{"compound": "I₂OTi", "space_group": "R3m", "method": "rev-vdW-DF2", "density of states within about 0.2 eV of the Fermi energy [states/eV per atom]": 0.119, "isotropic shear modulus μ (Hill approximation) [GPa]": 16.61, "E_Hill [GPa]": 44.46, "elastic stiffness coefficient c11 [GPa]": 131.9, "elastic stiffness coefficient c12 [GPa]": 82.81, "elastic stiffness coefficient c13 [GPa]": 12.12}